{"formula": "Ga₂O₃ in the amorphous phase", "case": "Ga atom (neighbours O at 1.88, 1.90, 1.95 and 2.08 Å; H at 1.59 Å; nearest metal Ga at 2.94 Å; 1.59 Å from the defect) at an O vacancy holding one H (charge 0; as H on metal; the missing O was bonded to 3 Ga; nearest metals Ga at 1.7 Å, Ga at 1.9 Å, Ga at 2.1 Å, Ga at 2.8 Å and Ga at 3.1 Å)", "xc": "r2SCAN", "remark": "a learned potential made the glass; this form is never the stable one in HSE06", "net s spin on the atom (in its PAW sphere) [electrons]": 0.008, "net p spin on the atom (in its PAW sphere) [electrons]": 0.008, "net d spin on the atom (in its PAW sphere) [electrons]": 0.002}
{"formula": "InGaZnO₄ in the amorphous phase", "case": "Zn atom (neighbours O at 1.88, 1.92, 1.96 and 2.02 Å; H at 1.98 Å; nearest metal Zn at 3.04 Å; 1.98 Å from the defect) at interstitial H (charge 0; as H on metal; nearest metals Zn at 2.0 Å, Ga at 2.3 Å, Ga at 2.5 Å, Zn at 2.6 Å and Zn at 2.7 Å)", "xc": "HSE06 on r2SCAN geometries", "remark": "a learned potential made the glass; the structure isn't a minimum in HSE06; this form is never the stable one in HSE06", "net s spin on the atom (in its PAW sphere) [electrons]": -0.010, "net p spin on the atom (in its PAW sphere) [electrons]": -0.004, "net d spin on the atom (in its PAW sphere) [electrons]": 0.042}